surface reaction SiH$_2$(CH$_3$)$_2$_ads → SiH(CH$_3$)$_2$_ads + H_ads on single-crystal Mo(110); rev-vdW-DF2 (remark: this method missed its lab check; it probably has a faster way to split); activation energy (E$_a$) relative to the adsorbed reactant state 0.02 eV; transition-state level on the energy profile, with the gas-phase reactant as zero -2.10 eV
the reaction SiF2CH3* → CH3* + SiF2* on Ru(0001); rev-vdW-DF2 (remark: this method missed its lab check); activation energy (E$_a$) relative to the adsorbed reactant state 0.27 eV
elementary step NH$_2$NH* → NHNH* + H* on F-covered Ir(111) with 13.6 preadsorbed F atoms per nm², slab area 1.03 × 10⁻¹⁴ cm² per cell; rev-vdW-DF2 (remark: this method missed its lab check on clean surfaces' barriers; the barrier may be too high, as the path starts above the reactants' lowest state); activation energy (E$_a$) relative to the adsorbed reactant state 1.26 eV; E$_a$,rev (from separately adsorbed products) 0.95 eV; coverage-induced shift of the transition-state energy from its clean-surface value, both relative to the gas phase -1.10 eV
decomposition of chemisorbed or physisorbed CH$_3$C(CH$_2$)OH to surface-bound CH$_3$C(CH)OH and H on Co/Si-terminated CoSi$_2$(110); optB88-vdW//rev-vdW-DF2 (remark: the same calculation in rev-vdW-DF2 missed its lab check); activation energy (E$_a$) relative to the adsorbed reactant state 1.06 eV; transition-state level on the energy profile, with the gas-phase reactant as zero -0.31 eV
the reaction (CH3)3CNH2* → CH3C(CH2)(CH3)NH2* + H* on W(110); optB88-vdW//rev-vdW-DF2 (remark: the same calculation in rev-vdW-DF2 missed its lab check); activation energy (E$_a$) relative to the adsorbed reactant state 0.68 eV; transition-state level on the energy profile, with the gas-phase reactant as zero -0.78 eV
SiH$_2$Cl* decomposition to SiH$_2$* + Cl* on the Si termination of C49-TiSi$_2$(021) in the a < c < b cell setting; r2SCAN+rVV10//rev-vdW-DF2 (remark: the same calculation in rev-vdW-DF2 missed its lab check); activation energy (E$_a$) relative to the adsorbed reactant state 0.63 eV
Rh(211): cyclo[CCH(O)CH$_2$CH$_2$CCHCHCH]* → cyclo[C(O)CCHCHCHCCH$_2$CH$_2$]* + H*; rev-vdW-DF2 (remark: this method missed its lab check); activation energy (E$_a$) relative to the adsorbed reactant state 0.58 eV
dissociation of SiF$_4$* into SiF$_3$* and F* on Si-terminated hexagonal MoSi$_2$(10-11); r2SCAN+rVV10//rev-vdW-DF2 (remark: the same calculation in rev-vdW-DF2 missed its lab check); activation energy (E$_a$) relative to the adsorbed reactant state 1.07 eV; transition-state level on the energy profile, with the gas-phase reactant as zero 0.81 eV